Simulation summary

DFT-PBEsol gives rhombohedral Rh2PtAl4 in R-3m a ΔEf of -0.9 eV atom⁻¹.
DFT-r2SCAN predicts that hexagonal YSiGe in P6/mmm ((2,2) superlattice) has a mean atomic volume of 20 Å^3/atom.
HSE06+D3 gives a sheet of PbZnSeTe (two layers, parallel, Se over Zn) a calculated minimum direct energy gap of 1.704 eV and an interlayer binding energy Eb of the two sheets of 0.191 J/m^2.
DFT-r2SCAN gives tetragonal PtRhCo8 in P4/m ((1,1) superlattice) an electronic DOS in a window of about ±0.4 eV centered on the Fermi energy of 0.893 states/eV per atom, a spin polarisation in the vicinity of the Fermi level of -67.89 % and a maximum spin magnetic moment on a single atom of 1.933 μ_B.
DFT-HSE06 gives Sc2Zr3Ti3P4 in Pmm2 (1 + 1 superlattice) a calculated Eg of 0.0 eV.
PET-OMAD-S (machine-learned potential) gives orthorhombic Hf2IrPdSi2 in Pmc21 ((1,1) superlattice) a θD from the mean sound velocity of 368.2 K.
DFT-r2SCAN predicts that tetragonal KNaNb2O6 in P4mm ((2,2) superlattice) has a median optical transition energy E_med of 6.016 eV.
PET-OMAD-S+D3(BJ) (machine-learned potential) gives CsKRbAu3As2 in R3m (1 + 1 superlattice) a mean atomic volume of 26 Å^3/atom.
DFT-PBEsol predicts that monoclinic Mn2Pd4SiGe in C2/m ((2,2) superlattice) has an electronic DOS in a window of about ±0.4 eV centered on the Fermi energy of 0.443 states/eV per atom, a spin polarisation in the vicinity of the Fermi level of -23.33 % and a maximum spin magnetic moment on a single atom of 3.786 μ_B.
HSE06+BSE predicts that tetragonal Ca2GeSiN4 in I-4 has a refractive index n at 589 nm with electron-hole interaction of 2.359.
DFT-r2SCAN gives hexagonal Al2SbAs in P-6m2 ((3,3) superlattice) a ΔEf of -0.1 eV atom⁻¹.
PBEsol+DMFT predicts that rhombohedral BaNi2Ga in R-3m has a maximum PM-phase persistent d-shell moment of 0.055 μ_B, a largest instantaneous d-shell magnetic moment of 0.958 μ_B and a QP mass enhancement of 1.278.
PBEsol+DMFT gives hexagonal GdNiSn in P63/mmc a maximum PM-phase persistent d-shell moment of 0.087 μ_B, a largest instantaneous d-shell magnetic moment of 1.010 μ_B and a QP mass enhancement of 1.268.
MACE-MPA-0 (machine-learned potential) predicts that FeB-type TiSi in Pnma has a mean atomic volume of 15 Å^3/atom.
SevenNet-l3i5 (machine-learned potential) gives rhombohedral LiSmTe2 in R-3m a GH of 13.14 GPa, an E_VRH of 34.85 GPa, an elastic tensor component C11 of 61.13 GPa, an elastic tensor component C12 of 26.18 GPa, an elastic tensor component C13 of 20.36 GPa and an elastic tensor component C33 of 48.61 GPa.
HISS predicts that orthorhombic Ru2NiPt8Au in Pmm2 ((1,1) superlattice) has a calculated Eg of 0.0 eV.